Computed values

1. cubic AlAs8Ga7 in F-43m, substitutional tungsten impurity at the aluminum site, atomically ordered alloy: r2SCAN (remark: this charge state isn't settled) d_NN(W–As) at q = 0 2.44 Å, tungsten displacement from the lattice site in the 0 charge state 0.03 Å